* thermal Ni(CH2CHCH2)Cp/O₃ ALD of Ni on Ni(111), doses: 10 Pa for 2 s then 100 Pa for 10 s, with 5 s purges: a mean-field microkinetic model on rev-vdW-DF2 (worse than guessing on published processes) (remark: this model missed its lab check; the growth of metal is probably false, as such processes give oxides; may miss an oxide, with no Hubbard U; the model has no sink for the precursor's carbon, so any that stays limits growth; saturation is unsure, as dense layers rebuild the surface; self-limited growth) net GPC (Ni, 300 °C) 2.6 atoms/nm², net GPC (Ni, 400 °C) 3.1 atoms/nm²
* thermal ALD of NiSi on Ni/Si-terminated NiSi(010) (axes b < a < c) from Ni(EtCp)2, then SiH4, doses: 10 Pa for 2 s then 100 Pa for 10 s, with 5 s purges: a mean-field microkinetic model on rev-vdW-DF2 (worse than guessing on published processes) (remark: this model missed its lab check; growth from the precursor alone may be false; the model has no sink for the precursor's carbon, so any that stays limits growth; no growth of NiSi, with solid SiC favoured; that may be false, as this functional puts deposition too far uphill; the cycles swing, perhaps falsely, and their mean is taken) net GPC (Ni, 400 °C) 0.054 atoms/nm², net GPC (Si, 400 °C) 0.11 atoms/nm²